Computed values

Calculations on glaserite-type Rb3Lu(PO4)2 with r2SCAN shifted to the HSE06 gap yield a n_⊥c (λ = 589 nm) of 1.65 and a refractive index n_c at 589 nm of 1.64.